DFT results

- monoclinic HfO2 (space group P21/c, no. 14), As substituting for Hf (As_Hf), charge state -1: r²SCAN (remark: such values missed their lab check, which had only other elements) Hf 4f binding energy shift relative to defect-free bulk in the initial-state approximation (single atom 3.1 Å from the defect centre) -0.03 eV, initial-state Hf 4f core-level binding-energy shift relative to the perfect crystal (single atom 3.4 Å from the defect center, lower value of the 2 inequivalent sites at that distance) -0.21 eV, Hf 4f BE shift vs. defect-free bulk in the initial-state approximation (single atom 3.4 Å from the defect centre, higher-valued of 2 environments at this distance) -0.14 eV, initial-state chemical shift of the Hf 4f binding energy with respect to the defect-free host, averaged over 2 atoms located 3.6 Å from the center of the defect -0.32 eV, Hf 4f binding energy shift relative to defect-free bulk in the initial-state approximation (single atom 3.7 Å from the defect centre) -0.09 eV